{"compound": "Q³ α-cristobalite SiO2(101) surface (4.9 SiOH nm⁻²)", "system": "band of the antisymmetric N-C stretch of CH3 bonded to N (the highest in wavenumber of 3 such; one mode per cell) at the reacting site after the step Hf-O-H* + SiH(NMe2)3 → Hf-O-SiH(NMe2)2* + HNMe2 (earlier: HfCl4 binds at O-H and loses Cl as HCl, then H2O replaces the grafted group's Cl with OH, releasing HCl (three times)), slab model with a cell area of 1.6 nm²", "method": "GGA-PBEsol", "remark": "not checked against measurements; the product may have lower forms", "infrared intensity per cell for polarization perpendicular to the surface [km/mol]": 52}